| formula | case | functional | remark | result |
|---|---|---|---|---|
| hydroxylated monoclinic HfO2(-111) slab with a terminal OH density of 2.3 nm⁻² and a bridging OH density of 2.3 nm⁻² | reaction [C4H9S]* + HfCl4 → Cl* + [C4H9S]HfCl3* at a full inhibitor layer of butanethiol (bound by BuSH + OH* → C4H9S* + H2O; 3.8 per nm²), lateral cell area: 1.31 nm² | optB88-vdW//r²SCAN+rVV10 | not checked against measurements; the top may be a constrained point on the way into the layer; the top of the way in, as none of the reaction's own was located | transition-state energy (relative to the separated reactants) -0.44 eV |
| bare W(110) | reaction Ta(NMe2)5 → Ta(NMe2)4* + NMe2* (Ta(NMe2)5 = pentakis(dimethylamido)tantalum) at a full inhibitor layer of butanethiol (bound by BuSH → C4H9S* + ½ H2; 6.1 per nm²), 1.48 nm² cell | optB88-vdW//r²SCAN+rVV10 | not checked against measurements; a surface atom is drawn up, over an unknown barrier; from a constrained structure, not a true saddle; its electronic state is in doubt | transition-state energy (relative to the separated reactants) 9.89 eV; activation barrier (from the adsorbed state) 10.64 eV; shift of the transition-state energy by the inhibitor (inhibited less uninhibited surface, each at its best site) 11.84 eV |